DFT results

Task: estimate the PBEsol result for Na2V2Br5Cl [Amm2] (remark: not the ground state).
Answer: min. optical phonon freq. at Γ (imag. as negative) -57.41 cm⁻¹

Task: estimate the r2SCAN+D3(BJ) result for SbAs₃O₄F₄ [P1, no. 1].
Answer: min. optical phonon freq. at Γ (imag. as negative) 52.75 cm⁻¹

Task: estimate the r²SCAN result for β-zirconium(IV) molybdate ([100] axis strained uniaxially by +1%).
Answer: min. optical phonon freq. at Γ (imag. as negative) 64.75 cm⁻¹, ⟨ε_∞⟩ 4.575 and orientationally averaged refractive index in the long-wavelength limit 2.139

Task: estimate the PBEsol result for BaLiOH [P4/nmm, no. 129].
Answer: min. optical phonon freq. at Γ (imag. as negative) 80.91 cm⁻¹, ⟨ε_∞⟩ 4.427, orientationally averaged refractive index in the long-wavelength limit 2.104 and optical birefringence (extraordinary minus ordinary) 0.030

Task: estimate the r²SCAN result for TiZnCuAgSe₄ [I-4, no. 82].
Answer: min. optical phonon freq. at Γ (imag. as negative) 43.04 cm⁻¹

Q: What does PET-OMat-S (machine-learned potential) give for CoFe₂Si [F-43m, no. 216] (in the unit cell of Fe₂CoGe)?
A: The min. optical phonon freq. at Γ (imag. as negative) is 227.4 cm⁻¹.

Q: What does PBEsol give for In₂Ag₂SeS₃ [C2, no. 5]?
A: The min. optical phonon freq. at Γ (imag. as negative) is 27.76 cm⁻¹.

Q: What does r²SCAN give for Mg₂SeTe [R-3m, no. 166]?
A: The min. optical phonon freq. at Γ (imag. as negative) is 78.07 cm⁻¹, the average lattice thermal conductivity at room temperature is 2.603 W/(m·K), the basal-plane (⊥ c) lattice thermal conductivity at room temperature is 2.495 W/(m·K), the phonon thermal conductivity along the c-axis at room temperature is 2.820 W/(m·K) and the direction-averaged lattice contribution to the thermal conductivity at room temperature with every element isotopically pure is 2.635 W/(m·K).

Task: estimate the r²SCAN result for Ga3AlP2Sb2 [R3m].
Answer: min. optical phonon freq. at Γ (imag. as negative) 43.16 cm⁻¹

Task: estimate the r²SCAN result for NaInZrF6 [P312].
Answer: min. optical phonon freq. at Γ (imag. as negative) 48.89 cm⁻¹, ⟨ε_∞⟩ 2.365, orientationally averaged refractive index in the long-wavelength limit 1.538 and optical birefringence (extraordinary minus ordinary) 0.018

Q: What does r²SCAN give for Pt₁₀RhIr [I4/mmm, no. 139]?
A: The min. optical phonon freq. at Γ (imag. as negative) is 48.08 cm⁻¹.

Task: estimate the PBEsol result for MgHg3SSe2Te [Cm] (-1.2% biaxial strain in the (100) plane).
Answer: min. optical phonon freq. at Γ (imag. as negative) 22.12 cm⁻¹